DFT results

HSEsol predicts that Mg₃CdO₄ (space group Pm3̄m) has a computed energy band gap of 2.51 eV.
PBE+D3 predicts that AlBNP (space group P3m1) has a computed energy band gap of 1.39 eV.
DFT-PBE gives RbCuAlN₂ (space group P4̄m2) (+1% biaxial strain in the (001) plane, other dimensions held) a computed energy band gap of 0.00 eV.
DFT-PBE predicts that SiGe₅N₈ (space group Pm) (+2% biaxial strain in the (001) plane) has a computed energy band gap of 1.86 eV.